## SrCd2F6 (strontium cadmium fluoride) (P-31m, no. 162)
DFT-r2SCAN results
calculated min. direct gap: 5.05 eV

## La4CoBi (C2/c)
DFT-r2SCAN results
orbital-resolved DOS at E_F for La 5d (eV⁻¹ per La atom): 0.73
orbital-resolved DOS at E_F for La 4f (eV⁻¹ per La atom): 0.084
orbital-resolved DOS at E_F for Co 3d (eV⁻¹ per Co atom): 0.31
orbital-resolved DOS at E_F for Bi 6s (eV⁻¹ per Bi atom): 0.023
orbital-resolved DOS at E_F for Bi 6p (eV⁻¹ per Bi atom): 0.13

## Sr8Si11 (strontium silicide) (Imm2, no. 44)
DFT-r2SCAN results
ħω_p: 1.85 eV
root mean square (RMS) electron velocity on the Fermi surface: 2.60 ×10⁵ m/s
ρ_0 × λ: 41.8 ×10⁻¹⁶ Ω m²
minimum plasma frequency: 1.05 eV
largest principal plasma frequency: 2.22 eV
resistivity–mean free path product along the best axis: 31.6 ×10⁻¹⁶ Ω m²

## TaNb3W4 intermetallic (Pmmm, no. 47)
DFT-r2SCAN results
CIE 1976 lightness: 78
CIELAB a* (+ red, − green): 3
CIELAB yellow-blue coordinate b*: 0.00
CIELAB chroma C*: 3

## LiIn2GaI4 (lithium indium gallium iodide) (P2/m, no. 10)
r²SCAN+rVV10 results
energy separation between the two highest valence bands: 1.93 eV

## Ti2NbMn intermetallic (P4/mmm, no. 123)
DFT-r2SCAN results
absorption cross section per unit volume of a small sphere in water from 400 to 700 nm: 9.2 μm²/μm³
absorption cross section per unit volume of a small sphere in water from 700 to 1350 nm: 3.9 μm²/μm³

## C18H18N4O10S2 (P-1, no. 2)
r²SCAN+rVV10 results
average C Bader charge: 0.04 e
average H Bader charge: 0.25 e
average O Bader charge: -1.04 e
average N Bader charge: -0.41 e
average S Bader charge: 3.42 e

## HfTa3C2 (hafnium tantalum carbide) (P-3m1, no. 164)
DFT-r2SCAN results
ħω_p: 3.03 eV
root mean square (RMS) electron velocity on the Fermi surface: 3.66 ×10⁵ m/s
ρ_0 × λ: 22.3 ×10⁻¹⁶ Ω m²
minimum plasma frequency: 2.83 eV
largest principal plasma frequency: 3.38 eV
resistivity–mean free path product along the best axis: 17.9 ×10⁻¹⁶ Ω m²

## NbCs2Cl5F (I4mm, no. 107)
r²SCAN+rVV10 results
E_f: -2.27 eV per atom

## CaSc3Zr2N6 (C2/m)
DFT-r2SCAN results
Zr quadrupolar coupling magnitude: 13.2 MHz
max. NQR freq. (Zr): 3.97 MHz

## Fr2KDyCl6 (francium potassium dysprosium chloride) (Fm-3m, no. 225)
r²SCAN+rVV10 results
density of states effective mass for electrons: 0.40 mₑ
N_C (300 K): 6.3e+18 per cm³
gap to the next-higher conduction band: 0.08 eV
effective mass of holes: 3.2 mₑ
valence band DOS mass: 11 mₑ
effective density of states at the valence band edge at 300 K: 9.4e+20 per cm³

## NaLiZn2Br6 (sodium lithium zinc bromide) (C2/c, no. 15)
DFT-HSE06 results
calculated energy gap: 4.47 eV

## Fe2VCl8 (C2/m)
r²SCAN+U+rVV10 results
V_zz(Fe): -2.76 ×10²¹ V/m²
asymmetry parameter of the electric field gradient at Fe: 0.04
V_zz(V): 1.61 ×10²¹ V/m²
asymmetry parameter of the electric field gradient at V: 0.54
V quadrupolar coupling magnitude: 2.02 MHz
max. NQR freq. (V): 0.420 MHz

## BaPt2Sn intermetallic (Pmmn, no. 59)
DFT-r2SCAN results
avg. Bader vol. (Ba): 28.0 Å³
avg. Bader vol. (Pt): 26.3 Å³
avg. Bader vol. (Sn): 23.1 Å³

## LiHfNiGa intermetallic (F-43m, no. 216)
DFT-r2SCAN results
energy separation between the two highest valence bands: 0.44 eV

## Sr11InP9 (strontium indium phosphide) (Iba2, no. 45)
r²SCAN + SOC results
SOC-induced valence-band spin splitting: 0.00 meV
magnitude of the conduction-band spin splitting: 0.00 meV